DFT results

formula; system; functional; remark; result
vitreous Hf2Si2O5N2; reaction Hf-O + H2 → Hf-H + H-O of one molecule with one Hf-O bond, at one 2.11 Å bond picked as typical, with the attacked Hf bonded to 4 O and 2 N, and the leaving O to 1 Si and 2 Hf at angles of 97° and 100° to the bond; transition-state theory on r2SCAN+rVV10; "not checked against measurements; a learned potential made the glass; other bonds change too; may be several orders of magnitude too high; the search is unsure in glasses with a metal; no tunnelling or back reaction"; log₁₀ k_eff (effective rate per bond in s⁻¹, equilibrium with 1 bar gas, 25 °C) -38.6
amorphous InGaZnO4; reaction Ga-O + CH3OH → Ga-OCH3 + H-O of one molecule with one Ga-O bond, at one 1.91 Å bond picked for a low transition state, with the attacked Ga bonded to 5 O, and the leaving O to 2 Ga and 1 In at angles of 104° and 105° to the bond; transition-state theory on r2SCAN+rVV10; "not checked against measurements; a learned potential made the glass; other bonds change too; the search is unsure in glasses with a metal; rough, as the saddle's unstable mode wasn't resolved; no tunnelling or back reaction"; "log₁₀ k_eff (effective rate per bond in s⁻¹, equilibrium with 1 bar gas, 400 °C) -1.7; log₁₀ k_eff (effective rate per bond in s⁻¹, equilibrium with 1 bar gas, 900 °C) 0.3"
vitreous La2Si2O7; reaction La-O + H2 → La-H + H-O of one molecule with one La-O bond, at one 2.53 Å bond picked as typical, with the attacked La bonded to 8 O, and the leaving O to 4 La at angles of 93°, 103° and 111° to the bond; transition-state theory on r2SCAN+rVV10; "not checked against measurements; a learned potential made the glass; other bonds change too; the search is unsure in glasses with a metal; counted from a lower form of the glass; no tunnelling or back reaction"; "log₁₀ k_eff (effective rate per bond in s⁻¹, equilibrium with 1 bar gas, 400 °C) -9.9; log₁₀ k_eff (effective rate per bond in s⁻¹, equilibrium with 1 bar gas, 900 °C) -2.9"
vitreous Y2Si2O7; reaction Si-O + NH3 → Si-NH2 + H-O of one molecule with one Si-O bond, at one 1.65 Å bond picked for a low product, with the attacked Si bonded to 4 O, and the leaving O to 1 Si and 2 Y at angles of 92° and 122° to the bond; transition-state theory on r2SCAN+rVV10; "not checked against measurements; a learned potential made the glass; other bonds change too; may be several orders of magnitude too high; the search is unsure in glasses with a metal; rough, as the saddle's unstable mode wasn't resolved; no tunnelling or back reaction"; log₁₀ k_eff (effective rate per bond in s⁻¹, equilibrium with 1 bar gas, 25 °C) -32.3